Within r2SCAN+rVV10, the barium thorium zinc silicide BaThZn₄Si₄ [P4/mmm, No. 123] is found to have a calculated density of 6.21 g/cm3, an energy relative to the most stable decomposition products of 32 meV atom⁻¹, an atomization energy per atom of 3.83 eV/atom and a total density of states (TDOS) at E_F of 0.21 per eV per atom.

rubidium hexafluorotantalate (RbTaF₆) [R-3m, No. 166] was studied in r2SCAN, where its calculated density equals 4.69 g/cm3, its energy relative to the most stable decomposition products equals -54 meV atom⁻¹ and its atomization energy per atom equals 5.27 eV/atom.

Within r2SCAN+U, RbFeF5 [P4/m] is found to have a calculated density of 3.42 g/cm3 and an energy relative to the most stable decomposition products of -1 meV atom⁻¹.

lithium zinc thiophosphate (LiZnPS₄) [P-42c, No. 112] was studied in r2SCAN+rVV10, where its calculated density equals 2.66 g/cm3 and its atomization energy per atom equals 3.51 eV/atom.